Computed values

When the (Y_Hf + Va_O) complex in m-HfO2 (3-fold Hf-coordinated O site, mean distance 2.08 Å, total magnetic moment 0 μB for q = -1 and 1 μB for q = -2) is calculated with DD-r²SCAN (remark: the pair isn't bound at some charges), the offset ΔQ of the potential energy curve minima for charge states -1 and -2 is 2.09 amu^½ Å and the largest atom displacement on changing charge state, -1/-2 is 0.12 Å.